Computed values

formula & symmetry & case & functional & substitution energy [eV] \\
\hline
WP & I41md & S substituting for P, 1 in 18 & SevenNet-0 (machine-learned potential) & 0.28 \\
černýite (Cu$_{2}$CdSnS$_{4}$) & - & N at the S position ($\mathrm{N_{S}}$), substituted fraction x = 1/16 & DFT-PBE & 2.49 \\